* Pt9SnSb2 (P2/m): r²SCAN N(E_F) 0.47 per eV per atom
* rhombohedral NiCo2RhO6 (R3, #146): r²SCAN+U N(E_F) 0.32 per eV per atom
* tetragonal Mg3Pd12Sb (P4/mmm, #123): r²SCAN N(E_F) 0.74 per eV per atom
* orthorhombic Sr3Ag3Zn8 (Immm, #71): r²SCAN N(E_F) 0.45 per eV per atom
* monoclinic Ag3MnBr8 (C2/m, #12): r²SCAN+U+rVV10 N(E_F) 0.46 per eV per atom
* orthorhombic La2FeC2 (Pnma, #62): r²SCAN N(E_F) 0.50 per eV per atom
* orthorhombic Y2IrAgAl4 (Amm2, #38): r²SCAN N(E_F) 0.36 per eV per atom
* monoclinic Y5TeS4 (C2/m, #12): r²SCAN N(E_F) 0.46 per eV per atom
* tetragonal Cr2FeIr9 (P4/mmm, #123): r²SCAN N(E_F) 0.74 per eV per atom
* orthorhombic Sr2Au2Pb (Cmmm, #65): r²SCAN N(E_F) 0.48 per eV per atom
* tetragonal CrRh4AuGa2 (P4/mmm, #123): r²SCAN N(E_F) 0.36 per eV per atom
* orthorhombic Sc2Rh5In (Pbam, #55): r²SCAN N(E_F) 0.72 per eV per atom
* CsAmTe4 (P4/nbm): r²SCAN+rVV10 N(E_F) 0.48 per eV per atom
* orthorhombic V4MnRu (Cmmm, #65): r²SCAN N(E_F) 0.61 per eV per atom
* monoclinic V2Rh6Ir (C2/m, #12): r²SCAN N(E_F) 0.99 per eV per atom
* monoclinic Rb3LaF7 (Cm, #8): r²SCAN N(E_F) 0.23 per eV per atom
* cubic Y4Te3 (I-43d, #220): r²SCAN+rVV10 N(E_F) 0.26 per eV per atom
* monoclinic MgIn2 (P2/m, #10): r²SCAN N(E_F) 0.39 per eV per atom
* monoclinic PdV2Te6 (C2/m, #12): r²SCAN+rVV10 N(E_F) 0.27 per eV per atom
* MgCuZn3 (Cmcm): r²SCAN N(E_F) 0.30 per eV per atom
* orthorhombic Mg2Pd5Si (Pbam, #55): r²SCAN N(E_F) 0.21 per eV per atom
* Sr5Rh2Ag2 (Cmce): r²SCAN N(E_F) 0.51 per eV per atom
* Zr2Ir3Si4 (Cmce): r²SCAN N(E_F) 0.28 per eV per atom
* Pt9Sn2Bi (P4/mmm): r²SCAN N(E_F) 0.30 per eV per atom
* CePtIn (P-62m): r²SCAN N(E_F) 1.35 per eV per atom
* tetragonal Sc3RuAg2 (P4/mmm, #123): r²SCAN N(E_F) 0.59 per eV per atom
* cubic ZrFe4P12 (Im-3, #204): r²SCAN N(E_F) 0.071 per eV per atom
* tetragonal La2MgAg3Sn4 (P-4m2, #115): r²SCAN N(E_F) 0.32 per eV per atom
* VMoS4 (P-6m2): r²SCAN+rVV10 N(E_F) 0.12 per eV per atom
* cubic Ba2LuCmO6 (Fm-3m, #225): r²SCAN N(E_F) 0.31 per eV per atom
* CaAu2GaGe (P4/nmm): r²SCAN N(E_F) 0.41 per eV per atom
* trigonal Ca2Mg12Ga7 (P-3, #147): r²SCAN N(E_F) 0.34 per eV per atom